Simulation summary

[PBEsol + transition-state theory with r2SCAN vibrations] OsAl [Pm-3m, cubic], Al self-interstitial (remark: the same calculation in r2SCAN missed its lab check on diffusion in compounds; a lower path may exist): log10 of the defect diffusion coefficient in cm²/s at 300 °C = -6.2
[PBE0-D3(BJ)//ωB97X-D3(BJ)] the gas-phase dissociative electron attachment e⁻ + SiH3(iPr) → SiH2(iPr)⁻ + H (remark: not checked against measurements): minimum energy thermochemically required for the reaction at 0 K = 2.58 eV
[r2SCAN+rVV10] otherwise H-covered 4H-SiC(0001), reaction CH3* + H* → CH2* + H2(g) (elimination from an adsorbed fragment; the group's H leaves with the other site's H, and its C atom bonds to that site) at two neighbouring top atoms (Si-CH3 and Si-H), 0.98 nm² cell (remark: not checked against measurements): reaction energy to the separated products = 2.71 eV, reaction energy (to the adsorbed products, before desorption) = 2.67 eV, desorption energy of the gas-phase product = 0.04 eV
[r2SCAN ΔSCF on r2SCAN+rVV10 geometries] amorphous SiO2 with 4.1 OH per nm², C atom (in a molecule with no bond to the surface; bonded to H and 2 C; one of 5 alike) of intact adsorbed benzaldehyde, coverage 0.69 per nm² (remark: its lab check passed, but had no case like this; one small patch, and a learned potential made the glass; the surface is metastable, as it has a lower form; at best metastable, as a reacted form is lower): C 1s binding energy (referenced to the vacuum level of the adsorbate-free surface, calibrated to one measured line) = 290.24 eV